[DFT (r2SCAN)] low-density a-InGaZnO4 (ρ = 5.53 g/cm³), In atom (bonded to 5 O at 2.07 to 2.19 Å), defect-free, melt-quenched sample 3 (remark: such values missed their lab check, which had only other elements; a learned potential made the glass): ¹¹⁵In quadrupole coupling C_Q (eQV_zz/h) = 196 MHz, quadrupole asymmetry parameter η = 0.27
[LAK on r2SCAN geometries] amorphous In-Ga-Zn-O (In:Ga:Zn = 4:2:3), In atom (bonded to 5 O and 1 H; to 6 O without the defect; 2.16 Å from the defect) at an O vacancy holding two H (charge 0; as two H on metals; the missing O was bonded to 4 In; nearest metals In at 2.1 Å, In at 2.2 Å, In at 2.6 Å, In at 2.6 Å and In at 3.3 Å) (remark: such values missed their lab check, which had only other elements; a learned potential made the glass): ¹¹⁵In quadrupole coupling C_Q (eQV_zz/h) = -185 MHz
[LAK on r2SCAN geometries] amorphous In-Ga-Zn-O (In:Ga:Zn = 10:1:1), In atom (bonded to 5 O at 2.03 to 2.19 Å), defect-free, melt-quenched sample 2 (remark: such values missed their lab check, which had only other elements; a learned potential made the glass): ¹¹⁵In quadrupole coupling C_Q (eQV_zz/h) = 366 MHz
[LAK on r2SCAN geometries] amorphous oxide of In and Ga in the atomic ratio 2:1, In atom (bonded to 5 O at 2.06 to 2.20 Å), defect-free, melt-quenched sample 2 (remark: such values missed their lab check, which had only other elements; a learned potential made the glass): ¹¹⁵In quadrupole coupling C_Q (eQV_zz/h) = 175 MHz
[DFT (r2SCAN)] amorphous oxide of In and Zn in the atomic ratio 2:1, In atom (bonded to 5 O; 2.24 Å from the defect) at an O vacancy holding one H (charge +1; as H on metal; the missing O was bonded to 3 In and 1 Zn; nearest metals Zn at 2.2 Å, In at 2.2 Å, In at 2.3 Å, In at 2.3 Å and Zn at 3.4 Å) (remark: such values missed their lab check, which had only other elements; a learned potential made the glass): ¹¹⁵In quadrupole coupling C_Q (eQV_zz/h) = -148 MHz, quadrupole asymmetry parameter η = 0.69
[LAK on r2SCAN geometries] amorphous In-Ga-Zn-O (In:Ga:Zn = 1:2:1), In atom (bonded to 5 O at 2.08 to 2.20 Å), defect-free, melt-quenched sample 3 (remark: such values missed their lab check, which had only other elements; a learned potential made the glass; the sign means little, as η is near 1): ¹¹⁵In quadrupole coupling C_Q (eQV_zz/h) = 169 MHz
[DFT (r2SCAN)] amorphous In-Ga-Zn-O (In:Ga:Zn = 2:2:1), In atom (bonded to 6 O at 2.05 to 2.39 Å), defect-free, melt-quenched sample 3 (remark: such values missed their lab check, which had only other elements; a learned potential made the glass): ¹¹⁵In quadrupole coupling C_Q (eQV_zz/h) = 221 MHz, quadrupole asymmetry parameter η = 0.84
[DFT (r2SCAN)] amorphous oxide of In and Zn in the atomic ratio 5:1, In atom (bonded to 6 O; 3.88 Å from the defect) at an O vacancy (charge 0; the missing O was bonded to 4 In; nearest metals In at 2.1 Å, In at 2.2 Å, In at 2.6 Å, In at 2.7 Å and Zn at 3.3 Å) (remark: such values missed their lab check, which had only other elements; a learned potential made the glass; the structure isn't a minimum in HSE06): ¹¹⁵In quadrupole coupling C_Q (eQV_zz/h) = 154 MHz, quadrupole asymmetry parameter η = 0.88
[DFT (r2SCAN)] amorphous In-Ga-Zn oxide (In:Ga:Zn = 4:1:1), In atom (bonded to 5 O; 3.67 Å from the defect) at an O vacancy holding two H (charge +2; as one H on metal and a hydroxyl; the missing O was bonded to 4 In; nearest metals In at 2.1 Å, In at 2.2 Å, In at 2.3 Å, In at 2.7 Å and In at 3.6 Å) (remark: such values missed their lab check, which had only other elements; a learned potential made the glass; includes a lasting rearrangement of the glass): ¹¹⁵In quadrupole coupling C_Q (eQV_zz/h) = -188 MHz, quadrupole asymmetry parameter η = 0.62
[DFT (r2SCAN)] amorphous In-Ga-Zn oxide (In:Ga:Zn = 3:1:2), In atom (bonded to 6 O; 2.59 Å from the defect) at an O vacancy holding one H (charge +1; as H on metal; the missing O was bonded to 3 In and 1 Zn; nearest metals Zn at 1.8 Å, In at 2.1 Å, In at 2.5 Å, In at 2.6 Å and Zn at 3.6 Å) (remark: such values missed their lab check, which had only other elements; a learned potential made the glass): ¹¹⁵In quadrupole coupling C_Q (eQV_zz/h) = -209 MHz, quadrupole asymmetry parameter η = 0.56
[DFT (r2SCAN)] amorphous In-Ga-Zn-O (In:Ga:Zn = 3:2:1), In atom (bonded to 5 O at 2.00 to 2.51 Å), defect-free, melt-quenched sample 1 (remark: such values missed their lab check, which had only other elements; a learned potential made the glass): ¹¹⁵In quadrupole coupling C_Q (eQV_zz/h) = -341 MHz, quadrupole asymmetry parameter η = 0.62
[DFT (r2SCAN)] amorphous oxide of In and Zn in the atomic ratio 1:1, In atom (bonded to 6 O; to 5 O without the defect; 2.89 Å from the defect) at interstitial H (charge +1; as a hydroxyl; nearest metals In at 2.6 Å, Zn at 2.6 Å, In at 2.7 Å, In at 2.9 Å and In at 3.0 Å) (remark: such values missed their lab check, which had only other elements; a learned potential made the glass; includes a lasting rearrangement of the glass): ¹¹⁵In quadrupole coupling C_Q (eQV_zz/h) = -148 MHz, quadrupole asymmetry parameter η = 0.71